Calculations on an isolated sheet of SnGeS2Se2 [Cm, no. 8] (2 layers) with PBEsol+D3(BJ) (remark: doubtful) yield an electron affinity (EA) of 5.39 eV. With GGA-PBEsol, we obtain for a sheet of SnSe a unit cell dimension a of 4.232 Å and an out-of-plane distance between the outermost atoms of 2.704 Å. Calculations on neutral Co on the Mn site in a sheet of Mn2CoO6 (27-atom cell) with r²SCAN (remark: not the ground state) yield a valence band maximum below the vacuum level of 8.42 eV. Calculations on Ti2V2CN3(11-20) [R-3m, no. 166] (4.4 Å film) with GGA-PBEsol yield a γ_surf of 2.97 J/m2. Calculations on VCo3(0001) [P63/mmc, no. 194] (12.0 Å film) with MACE-MPA-0 (machine-learned potential) yield a γ_surf of 2.32 J/m2. With r²SCAN, we obtain for a neutral Gd vacancy (site 2 of 4) in Sr3Gd4O9 [R3] (32-atom cell) a net spin magnetization integrated over the cell of 46 μ_B and a maximum spin magnetic moment on a single atom of 6.757 μ_B. Calculations on Hf6InAl [P4/mmm] with r²SCAN yield a unit cell dimension a of 4.367 Å and a unit cell dimension c of 8.730 Å. With HSE06, we obtain for Pd replacing Bi (5-fold site) in HP-Bi2O3 (6.25% Pd) a calculated largest Eg near the Fermi energy of 1.984 eV, a calculated E_gap (HOMO-LUMO) of 1.984 eV, a net spin magnetization integrated over the cell of 1 μ_B and a maximum spin magnetic moment on a single atom of 0.520 μ_B. In the lab, undoped Bi2O3 (α) shows a band gap of 2.85 eV (indirect). With HSE06, we obtain for SnGe7Te4 [Cm] a near-Fermi-level density of states (DOS, window half-width ≈ 0.4 eV) of 0.121 states/eV per atom. Calculations on UCoSn [P-62m, no. 189] with r²SCAN (remark: doubtful: it includes the strain energy of another functional's geometry) yield a ΔEf of -0.20 eV atom⁻¹. Calculations on In replacing Cr in rock-salt CrN [Fm-3m, no. 225] (1 in 16) with GGA-PBEsol (remark: not the ground state) yield a near-Fermi-level density of states (DOS, window half-width ≈ 0.4 eV) of 0.901 states/eV per atom, a spin polarisation of the electronic states near the Fermi level of 53.49 % and a maximum spin magnetic moment on a single atom of 1.812 μ_B. With r2SCAN+rVV10, we obtain for N replacing S (next to 1 Be and 3 Zn) in BeCdZn2S4 [R3m, no. 160] (1 in 16) (remark: doubtful: it includes the strain energy of another functional's geometry) a substitution energy of 2.82 eV. With r²SCAN, we obtain for a neutral Re vacancy (site 3 of 4) in Sc3URe8 [P3m1] (36-atom cell, from the pure elements) (remark: doubtful: it includes the strain energy of another functional's geometry) a defect formation enthalpy ΔHf of 3.06 eV. With HSE06+D3(BJ), we obtain for PtPd3Se8 [C2/m] a calculated energy gap of 0.00 eV. Calculations on Ga3PtAg12 [Im-3m, no. 229] with r²SCAN yield a calculated energy gap of 0.00 eV. With r²SCAN, we obtain for W substituting for Mg (site 1 of 2) in Mg3V2O8 [Cmce] (1 in 6) a net spin magnetization integrated over the cell of 4 μ_B. With MVS, we obtain for rock-salt NpS(001) (10.8 Å film) a total magnetic moment per atom of 1.96 μB/atom. Calculations on a neutral Ir vacancy in Zr2IrCo3 [R-3m] (24-atom cell) with EV93 yield a near-Fermi-level density of states (DOS, window half-width ≈ 0.4 eV) of 1.234 states/eV per atom, a spin polarisation of the electronic states near the Fermi level of -25.95 %, a net spin magnetization integrated over the cell of 7.652 μ_B and a maximum spin magnetic moment on a single atom of 0.967 μ_B. Calculations on Fe3Al [Fm-3m, no. 225] with PBEsol+DMFT yield a largest long-lived d-shell local moment in the paramagnetic state of 2.297 μ_B and a maximum equal-time d-shell moment of 2.598 μ_B. With MACE-MPA-0 (machine-learned potential), we obtain for the (110) surface of Fe2IrAl3 [P4/mmm] (6.2 Å film) a γ_surf of 1.85 J/m2. With r²SCAN, we obtain for VWIr2 [Imma, no. 74] a crystallographic density Dx of 17.90 g/cm³, a mean distance to the closest neighbouring atom of 2.559 Å, a unit cell dimension a of 5.564 Å, a unit cell dimension b of 6.762 Å, a unit cell dimension c of 6.108 Å and an average distance from V to its 11 nearest neighbors of 2.690 Å. Calculations on Ag2CuSn(100) [Pmmn, no. 59] (6.9 Å film) with GGA-PBEsol (remark: doubtful) yield a near-Fermi-level density of states (DOS, window half-width ≈ 0.2 eV) of 0.313 states/eV per atom. Calculations on arsenopyrite-type RhP2(100) [P21/c, no. 14] (10.6 Å film) with HISS (remark: doubtful: it includes the strain energy of another functional's geometry) yield a γ_surf of 1.41 J/m2. With r²SCAN, we obtain for Ru2Rh2NiAl5(110) [P4mm, no. 99] (8.4 Å film) a WF of 4.79 eV. Calculations on CaPd2PAs [I4mm, no. 107] with r2SCAN+D3(BJ) yield a ΔEf of -0.89 eV atom⁻¹. With HSE06, we obtain for Mn5Fe2Ni3 [P4/mmm, no. 123] (remark: doubtful: it includes the strain energy of another functional's geometry) a ΔEf of 0.08 eV atom⁻¹. Calculations on a neutral missing Li atom in Cs3Li3As2 [R-3m, no. 166] (32-atom cell) with r²SCAN yield an avg. 1NN radial relaxation around the defect (+ outward, − inward) of 0.175 Å and a largest atomic shift in the host crystal of 0.177 Å. With HISS, we obtain for HgZn2S3(11-20) [P3m1, no. 156] (5.8 Å film) a valence band maximum below the vacuum level of 6.84 eV. Calculations on Br replacing Se (4-fold site) in BaScCuSe3 [Cmcm, no. 63] (1 in 18) with r2SCAN+SOC (remark: doubtful: it includes the strain energy of another functional's geometry) yield a substitution energy of 0.81 eV. With r2SCAN+rVV10, we obtain for Sb replacing Sn in stannite Cu2MnSnSe4 (1 in 4) a near-Fermi-level density of states (DOS, window half-width ≈ 0.4 eV) of 0.149 states/eV per atom, a spin polarisation of the electronic states near the Fermi level of 32.56 %, a net spin magnetization integrated over the cell of 19.11 μ_B and a maximum spin magnetic moment on a single atom of 4.381 μ_B. Calculations on PdCu6 [R-3m] with LDA yield a near-Fermi-level density of states (DOS, window half-width ≈ 0.4 eV) of 0.301 states/eV per atom. Calculations on CsRu2As2(101) [I4/mmm, no. 139] (3.9 Å film) with HSE06 yield a calculated energy gap of 0.00 eV.